First-principles data

Formula  Case  Method  Remark  d$_{avg}$ of the bonds involved in the stretching mode [Å]
α-cristobalite SiO$_2$(101) surface with 4.9 single silanol groups per nm²  band of the O-H stretch of OH bonded to Si (one mode per cell) at the reacting site after the step O-HfCl3* + MeNH2 → O-HfCl2(NHMe)* + HCl (earlier: HfCl4 binds at O-H and loses Cl as HCl), 1.6 nm² cell  PBEsol  another conformer than in r2SCAN+rVV10; the product may have lower forms  0.976